{"compound": "triclinic MgBi4O8", "space_group": "P-1", "system": "N substituting for O (N(O)) (next to 3 Bi), 1 in 16", "method": "PBEsol+D3(BJ)", "remark": "doubtful: it includes the strain energy of another functional's geometry", "ΔE_sub [eV]": 4.03}
{"compound": "trigonal Mg2Y3Al", "space_group": "P-3m1", "system": "Cd substituting for Mg (Cd(Mg)), 1 in 12", "method": "DFT-r2SCAN", "lattice parameter a [Å]": 5.270, "cell parameter along the c axis [Å]": 6.467, "mean distance between the dopant and its 14 nearest neighbours [Å]": 3.449, "relative variation of the volume per atom [%]": -0.293}
{"compound": "orthorhombic RbLiH2Br4", "space_group": "I222", "method": "revM06", "atomic volume [Å3/atom]": 26.7}
{"compound": "rhombohedral Sc4IrCu2Al", "space_group": "R-3m", "system": "(10-10) surface plane, 4.0 Å film", "method": "DFT-HSE06", "remark": "doubtful: it includes the strain energy of another functional's geometry", "specific surface energy [J/m^2]": 1.60}
{"compound": "TaAl", "space_group": "P63/mmc", "system": "neutral Ta-on-Al antisite, 36-atom cell", "method": "DFT-HSE06", "density of states N(E) averaged over approximately E_F ± 0.4 eV [states/eV per atom]": 0.367}
{"compound": "Ag2CdSiSeTe3", "space_group": "Cm", "system": "(010) surface, 13.1 Å film", "method": "DFT-r2SCAN", "ionization potential (IP) [eV]": 5.46}
{"compound": "hexagonal Rb2NaAs", "space_group": "P63/mmc", "method": "DFT-PBEsol", "arithmetic mean of the Voigt and Reuss shear moduli [GPa]": 8.96, "VRH-averaged elastic modulus E [GPa]": 22.33, "elastic stiffness constant C11 [GPa]": 29.91, "elastic stiffness constant C12 [GPa]": 10.80, "elastic stiffness constant C13 [GPa]": 8.60, "elastic stiffness constant C33 [GPa]": 19.73}
{"compound": "orthorhombic Pb6SnS7", "space_group": "Immm", "system": "Cl substituting for S (Cl(S)) (site 4 of 4), 1 in 14", "method": "PET-OMAD-S (machine-learned potential)", "ΔE_sub [eV]": -0.39}
{"compound": "Tl2Fe3S4", "space_group": "C2/m", "system": "neutral Tl vacancy, 36-atom cell", "method": "r2SCAN+rVV10", "density of states N(E) averaged over approximately E_F ± 0.4 eV [states/eV per atom]": 0.432, "DOS spin polarization near E_F [%]": -17.80, "total spin moment m_s of the cell [μ_B]": 46.33, "maximum local spin moment [μ_B]": 3.407}
{"compound": "tetragonal MnIr3", "space_group": "I4/mmm", "system": "neutral N interstitial (N(i)), 32-atom cell, Ir-rich", "method": "DFT-r2SCAN", "formation energy [eV]": 2.66}
{"compound": "Au2Sb", "space_group": "P63/mmc", "system": "(11-20) surface, 8.3 Å film", "method": "rev-vdW-DF2", "remark": "doubtful", "density of states N(E) averaged over approximately E_F ± 0.2 eV [states/eV per atom]": 0.504}
{"compound": "trigonal InB2P2As", "space_group": "P3m1", "system": "(11-20) surface plane, 5.2 Å film", "method": "DFT-PBEsol", "work function [eV]": 4.54}
{"compound": "trigonal Ge2BiInTe5", "space_group": "P3m1", "method": "DFT-r2SCAN", "density of states N(E) averaged over approximately E_F ± 0.4 eV [states/eV per atom]": 0.276}
{"compound": "CuAlTe2", "space_group": "I-42d", "system": "Sn substituting for Te, 1 in 16", "method": "DFT-PBEsol", "ΔE_sub [eV]": 1.89}
{"compound": "tetragonal Ta2Cr", "space_group": "I4/mmm", "system": "(001) surface plane, 4.8 Å film", "method": "DFT-PBEsol", "specific surface energy [J/m^2]": 2.87}
{"compound": "IrO2", "space_group": "P42/mnm", "system": "(101) surface, 12.9 Å film", "method": "DFT-PBEsol", "work function [eV]": 5.26}